* OH-terminated amorphous SiO2 (4.1 OH nm⁻²), surface O atom (bonded to Si, and to Si of the adsorbate; 0.4 Å below the adsorbate-free surface's top heavy atom) beside the adsorbed product of the step O-H* + SiMe3Cl → O-SiMe2Cl* + CH4, surface coverage 0.69 nm⁻²: r²SCAN on r²SCAN+rVV10 geometries (remark: one small patch, and a learned potential made the glass; the surface is metastable, as it has a lower form; the product may have lower forms) ground-state QTAIM charge of O -1.63 e, Bader charge on core-ionised O, counting the hole's positive charge -0.91 e